DFT results

monoclinic ordered SnSe₀.₆Te₀.₄ (C2/m), same cell size and shape as Pb₅Se₃Te₂; r2SCAN (remark: doubtful: the gap is so narrow that the bands may be crossed or inverted); calculated minimum direct band gap: 0.107 eV
orthorhombic TiCoZn (Cmcm); MACE-MPA-0 (machine-learned potential); volume: 14 Å^3/atom
LiCaN (P42/mmc); r2SCAN; volume: 15 Å^3/atom
orthorhombic Nb₂Pd₃ (Immm), under uniaxial strain of +1.5% in the [010] direction; HSEsol+SOC; density of states within about 0.2 eV of the Fermi energy: 0.580 states/eV per atom